Within TASK, interstitial O near the SiO2/4H-SiC interfaces on both polar faces (3.1 Å into the amorphous SiO2 from interface 1, the Si face, (0001), of 4H-SiC against SiO2, bonded to 1 O + 1 Si at charge 0, bonded to 2 Si at charge -2) (remark: one site in one model; the same calculation in HSE06 missed its lab check) is found to have a transition level above valence band of 4H-SiC (0/-2) of 0.68 eV.